Crystal & Symmetry & Case & Method & Remark & Result \\
\hline
tetragonal Sb$_{2}$O$_{2}$BrI & P4mm & 2D form, 2-layer slab & LDA & doubtful & electron affinity 5.43 eV \\
tetragonal FeCrAs & P4/nmm & (1 0 0)-oriented surface, 7.1 Å thin film & MACE-MPA-0 (machine-learned potential) & - & surface energy 1.38 J/m2 \\